- Zr7Co4ZnAs8 (P3m1), (0001) surface, no spin: r2SCAN meta-GGA surface energy σ 0.5 J m⁻²
- Ir$_{4}$Y$_{5}$Ge$_{10}$ (P4/mbm), (201)-oriented surface: r2SCAN meta-GGA surface energy σ 1.4 J m⁻²
- Cd$_{2}$MgAs$_{6}$O$_{18}$ (R-3m), (10-14)-oriented surface: r²SCAN+rVV10 surface energy σ 1.2 J m⁻²
- RhBa$_{2}$H$_{6}$ (Fm-3m), (111)-oriented surface: r2SCAN meta-GGA surface energy σ 0.4 J m⁻²
- AlGa$_{3}$In$_{2}$As$_{6}$ (P1), (120)-oriented surface: r²SCAN+rVV10 surface energy σ 0.7 J m⁻²
- SnCl4 (P21/c), (11-1) surface: r²SCAN+rVV10 surface energy σ 0.1 J m⁻²
- ZrGeSi (I4$_{1}$/amd), (116)-oriented surface: r2SCAN meta-GGA surface energy σ 1.4 J m⁻²
- K$_{2}$SeCl$_{4}$ (I4/mmm), (101)-oriented surface: r²SCAN+rVV10 surface energy σ 0.2 J m⁻²